CsCoFeO4 in P312, trigonal was studied in r²SCAN, where its total magnetic moment per atom equals 0.00 μB/atom. BaPrCuTe3 in Cmcm, orthorhombic was studied in GGA-PBE (remark: 4f moments left out), where its total magnetic moment per atom equals 0.00 μB/atom. ordered K0.75Na0.25At in Pm-3m, cubic was studied in r²SCAN, where its total magnetic moment per atom equals 0.00 μB/atom. Sc7NCl12 in R-3 was studied in r2SCAN+rVV10 (remark: the magnetic order is undecided), where its total magnetic moment per atom equals 0.00 μB/atom. Cu2ZnO3 in F222, orthorhombic was studied in r²SCAN, where its total magnetic moment per atom equals 0.00 μB/atom. Within r²SCAN, GdPtGe2 in Immm, orthorhombic is found to have a total magnetic moment per atom of 0.00 μB/atom. Within GGA-PBE, CoZnGa2 in P-421m, tetragonal is found to have a total magnetic moment per atom of 0.00 μB/atom. Within r²SCAN, Ca7Fe2O10 in R-3m, rhombohedral is found to have a total magnetic moment per atom of 0.00 μB/atom. S3O3F10 in P1, triclinic was studied in r2SCAN+D4, where its total magnetic moment per atom equals 0.00 μB/atom. Within r2SCAN+rVV10, CuZnVSe4 in I-4, tetragonal is found to have a total magnetic moment per atom of 0.00 μB/atom. Experimentally, CuCr2S4 (Fd-3m) has a saturation moment per atom of 0.654 μB (spinel, 4 K). CuCr2S4 in Fd-3m was studied in GGA-PBE, where its total magnetic moment per atom equals 0.72 μB/atom. NaLa2(CO3)3F in P-6m2, hexagonal was studied in r²SCAN, where its total magnetic moment per atom equals 0.00 μB/atom. LiFeP in P4/nmm, tetragonal was studied in GGA-PBEsol, where its total magnetic moment per atom equals 0.00 μB/atom. Within GGA-PBE, Rb2SnAs2 in Ibam, orthorhombic is found to have a total magnetic moment per atom of 0.00 μB/atom. CsCuO in Cmcm, orthorhombic was studied in GGA-PBE, where its total magnetic moment per atom equals 0.00 μB/atom. Within r²SCAN, LiHgVO4 in Imma is found to have a total magnetic moment per atom of 0.00 μB/atom. Within r2SCANh, LiLuMo2O8 in P2, monoclinic is found to have a total magnetic moment per atom of 0.00 μB/atom. EuIr2 in Fd-3m was studied in r²SCAN, where its total magnetic moment per atom equals 2.06 μB/atom. Within HSE, LuYF6 in P-6, hexagonal is found to have a total magnetic moment per atom of 0.00 μB/atom. Mn7CrO12 in C2/c, monoclinic was studied in r2SCAN+U (remark: the magnetic order is undecided), where its total magnetic moment per atom equals 1.55 μB/atom. Within GGA-PBE, zeta-Nb4C3 is found to have a total magnetic moment per atom of 0.00 μB/atom. Within r2SCAN+D4, LiI in Fm-3m is found to have a total magnetic moment per atom of 0.00 μB/atom. CsLa2I4Cl in I4/mcm, tetragonal was studied in HSE06+D3, where its total magnetic moment per atom equals 0.00 μB/atom. Within r²SCAN, YAcO2Cl2 in Ima2, orthorhombic is found to have a total magnetic moment per atom of 0.00 μB/atom. YZr3S6 in P6322, hexagonal was studied in GGA-PBE, where its total magnetic moment per atom equals 0.21 μB/atom. Pt2Pb3 in P63/mmc, hexagonal was studied in r²SCAN, where its total magnetic moment per atom equals 0.00 μB/atom. PtIn in C2/m, monoclinic was studied in r²SCAN, where its total magnetic moment per atom equals 0.00 μB/atom. Within r²SCAN, Zr2V3Co in R-3m, rhombohedral is found to have a total magnetic moment per atom of 0.00 μB/atom. CsBi(SeO4)2 in P-3 was studied in r²SCAN, where its total magnetic moment per atom equals 0.00 μB/atom. Li4CrCl6F in F-43m, cubic was studied in r2SCAN+U, where its total magnetic moment per atom equals 0.00 μB/atom. NaMn2AsTe in P3m1 was studied in r2SCAN+rVV10, where its total magnetic moment per atom equals 0.00 μB/atom. Ag2Zr2F11 in Cmmm, orthorhombic was studied in r²SCAN, where its total magnetic moment per atom equals 0.00 μB/atom.